Simulation summary

At the MACE-MPA-0 (machine-learned potential) level, LuScTe (space group P4/nmm) shows a formation energy from the elements of -0.82 eV atom⁻¹. At the DFT (r2SCAN) level, hexagonal BaGeAs (space group P-6m2) shows a formation energy from the elements of -0.74 eV atom⁻¹. At the HSE06+D3(BJ) level, monoclinic Sb2OSe2 (space group C2/m) shows a formation energy from the elements of -0.61 eV atom⁻¹. At the PET-MAD-S 1.6 (machine-learned potential) level, In3Al2P4Sb (space group R3m) shows a formation energy from the elements of -0.39 eV atom⁻¹.